Computed values

Calculations on Hg₂Pb₃S₅ (I4/mmm) with TASK yield a hole mass (harmonic mean over directions) of 0.488 m_e.
With rev-vdW-DF2, we obtain for SnNS₃ (R3̄) (-1.2% uniaxial deformation along [112̄0]) a theoretical band gap of 0.00 eV.
Calculations on CsH (Pm-3m) (+2% biaxial strain in the (111) plane) with PET-OMAD-S (machine-learned potential) yield an energy relative to the unstrained cell of 1.446 meV/atom and a mean in-plane stress, positive in tension of 0.437 GPa.
With SCAN, we obtain for Pd3Pb4 (R-3m) a density of states within about 0.2 eV of the Fermi level of 0.415 states/eV per atom.
With LDA, we obtain for Cr₅B₃ (I4/mcm) (ε_biax = -1.5% in the (001) plane) a density of states within about 0.4 eV of the Fermi level of 0.805 states/eV per atom.
With MACE-MPA-0 (machine-learned potential), we obtain for Cr₂NiScO₆ (R3) (-2.4% uniaxial deformation along [112̄0]) an energy relative to the unstrained cell of 4.188 meV/atom and a uniaxial stress, positive in tension of -5.274 GPa.
With SOGGA, we obtain for PdSiS (Pca21) a theoretical band gap of 0.57 eV.
Calculations on IrFeAs (P6̄2m) with PBEsol+DMFT yield a largest lasting moment of a d shell in the paramagnet of 2.184 μB and a largest instantaneous moment of a d shell of 2.502 μB.
Calculations on FeNaCs₂ClF₅ (I4mm) with HSE06 yield a formation energy of -2.63 eV per atom.
With revTPSS, we obtain for VYS₄ (I4₁/a) a hole mass (harmonic mean over directions) of 1.404 m_e.
With PBEsol, we obtain for AuLaSe₂ (Pc) a formation energy of -1.15 eV per atom.
Calculations on RbBrCl₂ (R3̄m) (ε_biax = -1% in the (0001) plane) with HSE06 yield an electron effective mass of 0.98 electron masses.
With PBEsol, we obtain for ZrAg₂Cs₂Se₄ (C222) (ordered C222 structure with 50% unlike-atom pairs) an energy relative to the C222 order with 100% unlike pairs of 46.68 meV/atom.
Calculations on Sn₃ZnPt₄Ce₂ (P4̄m2) (ε_biax = -2.25% in the (110) plane) with r²SCAN (remark: doubtful: the cells may be in different spin or electronic states, so their differences needn't come from the stated change) yield a magnetic moment of 0.21 μB per atom.
Calculations on In₅PdY₃ (P6̄2m) with PBEsol+DMFT yield a largest lasting moment of a d shell in the paramagnet of 0.010 μB, a largest instantaneous moment of a d shell of 0.737 μB and a mass enhancement of the quasiparticles of 1.001.
Calculations on AlLaSe₂ (Cm) (at a pressure of 3 GPa) with r²SCAN0 yield an onset of strong absorption (10 per μm) of 2.464 eV, a reflectance at 589 nm of 33.17 %, a refractive index at 589 nm of 3.712, an extinction coefficient at 589 nm of 0.120, a refractive index at 193 nm of 2.743 and an extinction coefficient at 193 nm of 2.092.